DFT results

IrAl in Pm-3m, free-standing 0.57 nm diameter [110] nanowire, 8 atoms per repeat, as Al4Ir4; PBEsol + non-self-consistent spin-orbit coupling on rescaled r2SCAN geometries; computed band gap energy Eg: 0.07 eV
the gas-phase dissociative ionization e⁻ + SiMe4 → SiMe3⁺ + CH3 + 2 e⁻; PBE0-D3(BJ)//ωB97X-D3(BJ) (remark: not checked against measurements); thermochemical reaction threshold ΔE(0 K): 10.03 eV